DFT results

Calculations on Ga6In3TlMg6 in C2 with DFT (PBEsol) yield a mean atomic volume of 20.5 A^3/atom.